DFT results

[r²SCAN] Zn2Pb3SnS6 (P3m1) (remark: doubtful: it relaxed to a cell whose proportions differ from the given one's by over 8%): atomic volume = 25.0 Å^3/atom
[TASK] CsTaN2O8 (C2/m): median photon energy hν for optical transitions = 8.988 eV
[r²SCAN] Ga7P6Sb (R3m): atomic volume = 21.4 Å^3/atom
[MS1] Sn3CdO4 (R-3m) (remark: doubtful: it includes the strain energy of another functional's geometry): formation energy per atom = -0.79 eV atom⁻¹
[HSE] Nb2MoO8 (Cmm2), biaxially strained by +3% in the (001) plane: theoretical min. direct gap = 2.817 eV, average in-plane stress (σ_xx + σ_yy)/2 (tensile > 0) = 14.00 GPa
[GGA-PBEsol] TiTaCo (Fmmm): density of states N(E) averaged over approximately E_F ± 0.2 eV = 1.151 states/eV per atom
[MVS] VFeCoRh (Pmmm) (remark: doubtful): net magnetization = 0.68 Bohr magnetons per atom
[GGA-PBEsol] Co3Pb2Al (I4/mmm): net magnetization = 0.32 Bohr magnetons per atom